{"compound": "Ba3OS2", "space_group": "#164", "system": "[1-100] axis strained by +2.4%, remaining dimensions unchanged", "method": "HSE", "mean nearest-neighbour distance [angstrom]": 3.018, "smallest first-neighbour distance of sulfur [angstrom]": 3.156, "largest S–ligand distance in the first coordination shell [angstrom]": 3.171}
{"compound": "InSb3P2As2", "space_group": "#8", "system": "in the unit cell of InGa3P2As2", "method": "GGA-PBEsol", "mean nearest-neighbour distance [angstrom]": 2.653, "⟨d⟩ from the Sb site to its 4 NNs [angstrom]": 2.789}
{"compound": "sodium lithium calcium phosphide Na2Li2CaP2", "space_group": "#166", "system": "in the unit cell of Na2Li2SrP2", "method": "r²SCAN", "mean nearest-neighbour distance [angstrom]": 2.770, "⟨d⟩ from the Ca site to its 14 NNs [angstrom]": 3.186}
{"compound": "Sc3Bi2Se", "space_group": "Immm", "system": "on the lattice of Sc3Sb2Se", "method": "r²SCAN", "mean nearest-neighbour distance [angstrom]": 2.820, "⟨d⟩ from the Bi site to its 6 NNs [angstrom]": 2.921}
{"compound": "ScCu2In intermetallic", "space_group": "#225", "system": "in the unit cell of GdCu2In", "method": "GGA-PBEsol", "mean nearest-neighbour distance [angstrom]": 2.847, "⟨d⟩ from the Sc site to its 8 NNs [angstrom]": 2.847}
{"compound": "SnMgPSb", "space_group": "#24", "system": "in the unit cell of MgSnPAs", "method": "r²SCAN", "mean nearest-neighbour distance [angstrom]": 2.524, "⟨d⟩ from the Sb site to its 4 NNs [angstrom]": 2.701}
{"compound": "WPtCu", "space_group": "P4/nmm", "system": "+2% biaxial strain in the (110) plane, other dimensions held", "method": "r²SCAN", "mean nearest-neighbour distance [angstrom]": 2.661, "smallest first-neighbour distance of tungsten [angstrom]": 2.735, "largest W–ligand distance in the first coordination shell [angstrom]": 2.962}
{"compound": "radium gold bromide RaAu2Br6", "space_group": "#71", "system": "in the unit cell of RaAu2Cl6", "method": "GGA-PBEsol", "mean nearest-neighbour distance [angstrom]": 2.505, "first-shell ⟨d⟩ at the Br site [angstrom]": 2.474}
{"compound": "NiCu2Pt", "space_group": "P4/mmm", "system": "on the lattice of NiCu2In", "method": "r²SCAN", "mean nearest-neighbour distance [angstrom]": 2.620, "⟨d⟩ from the Pt site to its 12 NNs [angstrom]": 2.666}
{"compound": "In2MgSeS3", "space_group": "#1", "system": "[100] axis strained by +3.6%, remaining dimensions unchanged", "method": "r²SCAN", "mean nearest-neighbour distance [angstrom]": 2.497, "smallest first-neighbour distance of sulfur [angstrom]": 2.476, "largest S–ligand distance in the first coordination shell [angstrom]": 2.499}
{"compound": "Rb3VO4", "space_group": "I-42m", "system": "on the lattice of K3VO4", "method": "r²SCAN", "mean nearest-neighbour distance [angstrom]": 2.059, "⟨d⟩ from the Rb site to its 4 NNs [angstrom]": 2.649}
{"compound": "cadmium zinc tungsten oxide CdZn3W4O16", "space_group": "#3", "system": "in the unit cell of MgZn3W4O16", "method": "r²SCAN", "mean nearest-neighbour distance [angstrom]": 1.863, "⟨d⟩ from the Cd site to its 6 NNs [angstrom]": 2.199}
{"compound": "tin zirconium selenide SnZrSe4", "space_group": "#82", "system": "in the unit cell of SnGeSe4", "method": "r²SCAN", "mean nearest-neighbour distance [angstrom]": 2.537, "⟨d⟩ from the Zr site to its 4 NNs [angstrom]": 2.543}
{"compound": "potassium rubidium indium chloride KRb2InCl6", "space_group": "#148", "system": "in the unit cell of Cs2KInCl6", "method": "r²SCAN", "mean nearest-neighbour distance [angstrom]": 2.755, "⟨d⟩ from the Rb site to its 9 NNs [angstrom]": 3.711}
{"compound": "zirconium vanadium niobium nitride ZrVNb2N4", "space_group": "#25", "system": "in the unit cell of ZrTaNb2N4", "method": "r²SCAN", "mean nearest-neighbour distance [angstrom]": 2.200, "⟨d⟩ from the V site to its 6 NNs [angstrom]": 2.192}
{"compound": "half-Heusler NiZrGe", "space_group": "#216", "system": "+3% biaxial strain in (001), no Poisson relaxation", "method": "r²SCAN", "mean nearest-neighbour distance [angstrom]": 2.587, "smallest first-neighbour distance of nickel [angstrom]": 2.587, "largest Ni–ligand distance in the first coordination shell [angstrom]": 2.587}